* Co6Ni7Cu (P3m1), Zn substituting for Co (site 1 of 6), 4.17% Zn: DFT-r2SCAN mean density of states in a window of roughly ±0.4 eV centred on EF 0.888 states/eV per atom, spin polarization P close to the Fermi level -67.97 %, net μ_spin per cell 60.59 Bohr magnetons, maximum local spin moment 1.989 Bohr magnetons
* La4SnSbSe2 (P2/m, monoclinic), neutral tin-on-selenium antisite defect (Sn(Se)) (site 2 of 2), 32-atom simulation cell, with respect to the elemental phases: SevenNet-l3i5 (machine-learned potential) energy of formation 2.93 eV
* Ag7Al3 (Pm), Cd substituting for Ag (site 3 of 7), 1 in 28: DFT-PBEsol mean density of states in a window of roughly ±0.4 eV centred on EF 0.245 states/eV per atom
* ScRuIn (P-62m, hexagonal): DFT-r2SCAN mean density of states in a window of roughly ±0.2 eV centred on EF 0.774 states/eV per atom
* SrPtPdO6 (P312, trigonal), (11-20) slab, 5.2 Å thick layer: mBEEF (remark: doubtful: it includes the strain energy of another functional's geometry) surface energy γ 1.17 J/m²
* Ba4Ta2O9 (P63/m), Sr substituting for Ta, 1 in 4: DFT-HSE06 computed ε(lowest unoccupied) − ε(highest occupied) 1.646 eV, net μ_spin per cell 3 Bohr magnetons, maximum local spin moment 0.929 Bohr magnetons
* γ-CaSO4 (P6422, hexagonal), selenium-for-sulfur substitution (Se(S)), 1-in-6 replacement: r2SCAN+D3(BJ) substitution energy E_sub 3.73 eV
* CsAcSSe (R3m, rhombohedral): DFT-HSE06 unit cell dimension a 4.516 Å, lattice parameter c 25.15 Å, crystal density 5.280 g/cm^3, mean nearest-neighbour distance 3.191 Å, smallest interatomic separation 3.013 Å